First-principles data

Task: estimate the r²SCAN+U result for tetragonal CrF$_{4}$Mn [I4$_{1}$md, no. 109].
Answer: net magnetic moment μ 0.7 μB/atom

Task: estimate the r²SCAN+U result for monoclinic CuO$_{5}$Ti$_{2}$ [Cc, no. 9].
Answer: formation energy from the elements -2.6 eV/atom